Calculated properties

crystal & case & theory & remark & log10 of the rate constant of crossing the barrier in s⁻¹ (from the adsorbed state, 100 °C) & log10 of the rate constant of crossing the barrier in s⁻¹ (from the adsorbed state, 200 °C) & log10 of the rate constant of crossing the barrier in s⁻¹ (from the adsorbed state, 300 °C) & log10 of the rate constant of crossing the barrier in s⁻¹ (from the adsorbed state, 400 °C) \\
\hline
amorphous SiO$_2$ with an areal OH density of 4.1 groups/nm² & reaction O-H* + SiHMe(OEt)2 → O-SiHMe(OEt)* + EtOH (first ligand exchange), surface cell area 1.45 nm² & transition-state theory on ωB97M-V//r2SCAN+rVV10 & r2SCAN+rVV10 missed its lab check on barriers; one patch of a glass that a learned potential made & -3.9 & -0.4 & 1.9 & 3.5 \\